First-principles data

Formula	Space group	Case	Method	Remark	Result
c-[C(C(C)(CH3))CCHC(CH3)(O)CHCH] adsorbed on Ru(10-11)	-	-	rev-vdW-DF2	this method missed its lab check	ΔE_form with CH4, H2O and H2 gases as the energy reference 7.66 eV
amorphous In-Ga-Zn oxide (In:Ga:Zn = 3:1:1)	-	O atom (bonded to 3 In and 1 Ga; 3.36 Å from the defect) at interstitial H (charge +1; as a hydroxyl; nearest metals In at 2.4 Å, In at 2.8 Å, Zn at 2.8 Å, In at 2.8 Å and In at 2.9 Å)	r2SCAN meta-GGA	such values missed their lab check; a learned potential made the glass	C_Q (e²qQ/h) of ¹⁷O 1.70 MHz; asymmetry parameter η of the electric field gradient tensor 0.76
aqueous conversion of [TiF(H2O)5]³⁺ (octahedral, singlet) to [TiF(H2O)6]³⁺ (pentagonal bipyramidal, singlet)	-	balancing H2O in the liquid state	PBE0-D3(BJ)/SMD//B3LYP-D4 with no outer waters	not checked against measurements	standard Gibbs energy change (ΔG°, 25 °C) 12.2 kJ/mol
interstitial O in amorphous InGaZnO4 of low density (5.24 g/cm³)	-	at a site where it rests at charge 0 as a peroxide ion, with O bonded to Ga at 1.93 Å, In at 2.28 Å, and O bonded to Zn at 1.96 Å, In at 2.22 Å	HISS	a learned potential made the glass; not checked against measurements, and a related check on crystals missed; a single hole may be bound too weakly; one site in one model; a lower form of another sort isn't counted	effective correlation energy U -0.57 eV
Si(100)-(2×1) with the dangling bond of every dimer atom saturated by one H	-	surface Si atom (bonded to 3 Si, and to Cl of the adsorbate; level with the adsorbate-free surface's top heavy atom) beside the adsorbed product of the step Si-H* + MoCl5 → Si-Cl* + MoHCl4, surface coverage 0.85 nm⁻²	r²SCAN ΔSCF on r²SCAN+rVV10 geometries	the product may have lower forms	Si 2p3/2 core ionization energy (relative to the vacuum level of the surface with no adsorbate, calibrated using one experimental peak) 104.83 eV; Si 2p3/2 CLS relative to the substrate component 0.98 eV; ΔBE_initial(Si 2p3/2) vs. substrate peak 0.75 eV; final-state component of the Si 2p3/2 CLS (referenced to the substrate line) 0.23 eV
CH3C(CH3)NC* → CH3C(CH2)NC* + H* on Ni/Si-terminated NiSi(111)	-	-	rev-vdW-DF2	not checked against measurements; the surface itself rearranges	reaction energy with each species adsorbed separately -0.27 eV
beta-Si3N4	P63/m	interstitial Fe, charge -2, spin 1, about Cs symmetry, nucleus: N with 3 Si at 1.70 to 1.89 Å and 1 Fe at 2.37 Å, 2.37 Å from the atom with the most spin, mean of 2 alike	HSE06 hybrid DFT	-	isotropic hyperfine parameter A_iso of ¹⁴N 1.45 MHz; nitrogen-14 anisotropic hyperfine parameter (A∥ − a)/2 1.38 MHz; ¹⁴N nuclear quadrupole coupling constant -1.69 MHz; ηQ 0.33; spin density integrated over the atom's Voronoi cell 0.005 electrons; s-orbital spin population in the atom's PAW sphere 0.001 electrons
O vacancy holding one H in amorphous Ga-Zn oxide (Ga:Zn = 2:1)	-	EF = CBM, chemical-potential references ½O2, ½H2	HISS	a learned potential made the glass; not checked against measurements	σ of the defect formation energy E^f over all sampled sites for q = +1 0.52 eV
gas-phase reaction Ir(EtCp)(CO)2 + NH3 → Ir(NH2)(CO)2 + EtCpH	-	-	ωB97M-V//PBE0-D3(BJ)	not checked against measurements; the saddle lies below the separated products; the barrier from the reactants' complex may be much higher	single-step enthalpy barrier at 298 K from separated reactants 127.9 kJ/mol; Δ‡G (one step, 298 K, 1 bar, from separated reactants) 175 kJ/mol; Δ‡G (one step, 500 K, 1 bar, from separated reactants) 208 kJ/mol; Δ‡G (one step, 700 K, 1 bar, from separated reactants) 241 kJ/mol
Zr at the coincidence interface of Cu(111) with two sheets of graphene	-	one solute atom per 0.66 nm², matched at 12:13 surface cells, rotated by 16.1°, graphene strained by -1.5% and -1.5%	r²SCAN+rVV10	the same calculation in r2SCAN missed its lab check; an idealized interface, with no sites tried inside the graphene	Rice-Wang change in cleavage work per impurity atom (negative when embrittling), impurity left on the Cu side of the cleaved interface 0.72 eV; areal change in interface separation energy caused by the solute, solute left on the Cu surface 0.18 J/m2
the gas-phase dissociative electron attachment e⁻ + ZnCl(OEt) → Zn(OEt)⁻ + Cl	-	-	PBE0-D3(BJ)//ωB97X-D3(BJ)	not checked against measurements	thermochemical onset at 0 K 2.80 eV
Ar–Ga pair (neutral atoms, isolated)	-	pair potential normalized to the Coulomb repulsion of the bare nuclei, lowest electronic state obtained	scalar-relativistic r²SCAN	not checked against measurements	φ(r = 1.1 Å) 0.00840; φ(r = 1.2 Å) 0.00619; φ(r = 1.3 Å) 0.00453; φ(r = 1.4 Å) 0.00331; φ(r = 1.5 Å) 0.00242; φ(r = 1.6 Å) 0.00178
SiH4 on α-cristobalite SiO2(101) with 4.9 F/nm²	-	molecular adsorption, coverage 0.61 nm⁻²	r²SCAN+rVV10	-	E_def,surf 0.00 eV; adsorbate strain energy (distortion/interaction analysis) 0.00 eV; interaction energy between the distorted adsorbate and distorted surface -0.20 eV; nonlocal dispersion contribution to the adsorption energy -0.12 eV; ΔZPE of adsorption 0.03 eV; maximum harmonic frequency of the adsorbate 2250 cm⁻¹
InF3(01-12)	-	reaction In(HCOO)2* + F* → In vacancy + InF(HCOO)2(g) at a top In atom (originally bonded to 6 F), cell area 1.17 nm²	r²SCAN+rVV10	not checked against measurements; a state may be metastable	ΔE_des of the etch product 4.77 eV
process NbI3(g) + e⁻ → NbI2(g) + I⁺(g) + 2e⁻	-	-	B2GP-PLYP-D3(BJ)//ωB97X-D3(BJ)	not checked against measurements; includes a large, rough spin-orbit shift	thermochemical onset at 0 K 13.35 eV
OH⁻ + Ca DEA channel of gaseous Ca(OH)	-	-	PBE0-D3(BJ)//ωB97X-D3(BJ)	not checked against measurements	thermochemical onset at 0 K 2.51 eV
the reaction MoH(EtCp)2* → MoH(EtCp)* + (EtCp)* on Mo(110)	-	-	optB88-vdW//rev-vdW-DF2	the same calculation in rev-vdW-DF2 missed its lab check	energy barrier for the surface reaction from the adsorbed initial state 0.19 eV
amorphous ternary oxide containing indium and gallium in a mole ratio of 2 to 1	-	O atom (bonded to 3 In; 1.54 Å from the defect) at an O vacancy holding two H (charge +2; as one H on metal and a hydroxyl; the missing O was bonded to 3 In and 1 Ga; nearest metals In at 2.1 Å, Ga at 2.1 Å, In at 2.4 Å, In at 2.6 Å and In at 3.3 Å)	LAK on r²SCAN geometries	such values missed their lab check; a learned potential made the glass	C_Q (e²qQ/h) of ¹⁷O -2.65 MHz
TiN(111), with a full layer of O in the places of the next N, and H on one O in three	-	C atom (in C8H27MoN4; bonded to 3 H and N; one of 8 alike) of reacted Mo(NMe2)4 (turned into C8H27MoN4 (with H3 from the slab, on O)), coverage 1.08 per nm²	RPBE ΔSCF on r²SCAN+rVV10 geometries	not checked against measurements; an idealized termination; other products may be lower; the hole is probably overscreened in this small cell	core-level C 1s binding-energy shift (relative to C bonded to 3 H and N in gaseous Mo(NMe2)4, after adding the adsorbate-free surface's work function) -0.81 eV
N substituting for O, with H added, near the a-Al2O3/a-InGaZn4O7 interface	-	6.4 Å deep in a-InGaZn4O7, measured from interface 1	TASK	one site in one model; shallow levels aren't counted; includes a wider rearrangement of the stack	energetically favored charge state with the Fermi level at the top of the valence band of amorphous InGaZn4O7 4 e; stable charge q with the Fermi energy at the amorphous InGaZn4O7 conduction-band edge 0.00 e
hydrogen interstitial (H_i) in the vicinity of the monolayer WSe2/a-HfO2 interface	-	0.4 Å into the monolayer WSe2 from interface 1, bonded to 1 O at charge +1, bonded to 1 Hf at charge -1	HSE06+D3(BJ)	one site in one model; its depth differs with its charge; this method missed its lab check	Et − EV (+1/-1, ML WSe2) 1.32 eV; transition level below conduction band of monolayer WSe2 (+1/-1) 0.43 eV; thermodynamic charge-state transition energy (+1/-1) measured from the valence band top of amorphous HfO2 3.69 eV; EC − Et (+1/-1, a-HfO2) 1.87 eV
amorphous mixed oxide of indium, gallium and zinc in the atomic proportions 1:2:1	-	Zn atom (bonded to 4 O; 3.18 Å from the defect) at interstitial H (charge -1; as a hydroxyl; nearest metals Ga at 2.5 Å, Ga at 2.6 Å, Ga at 2.9 Å, Ga at 3.0 Å and Zn at 3.2 Å)	LAK on r²SCAN geometries	such values missed their lab check; a learned potential made the glass; metals trap two of the electrons, and in HSE06 such forms are almost never as stable as charge +1	zinc-67 quadrupolar coupling C_Q -13.7 MHz
NH3 + I → NH2 + HI reaction with all species adsorbed on Al/Ir-terminated IrAl(110)	-	-	rev-vdW-DF2	not checked against measurements	reaction energy with each species adsorbed separately 1.59 eV
polar orthorhombic (Pca21) HfO2 with Sr on 3.12% of the cation sites and compensating vacancies on 1.56% of the O sites	-	Hf31SrO63 SQS (one configuration), (001) film, in-plane strain 0% biaxial, single domain, long axis labelled 1, polarization axis labelled 3 with its sense taken from the fluorite parent	r2SCAN meta-GGA	not checked against measurements	piezoelectric stress constant e33 -1.27 C m⁻²; piezoelectric stress constant e31 -1.74 C m⁻²; piezoelectric stress constant e32 -1.54 C m⁻²; piezoelectric stress constant e15 -0.31 C m⁻²; piezoelectric stress constant e24 0.54 C m⁻²